DFT results

Within r²SCAN+rVV10, N-covered CoSi2(111), Si-Co-Si trilayer terminated (16.4 N per nm², starting from the bare surface) (1.10 nm² supercell) (remark: a rebuilt layer, which a real surface needn't reach; r2SCAN+rVV10's magnetism here may be an artefact) is found to have a broken back-bond count per simulation cell of 53.
initially bare α-quartz SiO2(0001), closed by siloxane bridges, after replacing 2.8 O per nm² by S (1.44 nm² supercell) was studied in r²SCAN+rVV10, where its broken back-bond count per simulation cell equals 0.
initially clean Rh(111) after adsorption of 5.4 Br atoms per nm² (0.75 nm² supercell) was studied in r²SCAN+rVV10 (remark: r2SCAN+rVV10's magnetism here may be an artefact), where its broken back-bond count per simulation cell equals 0.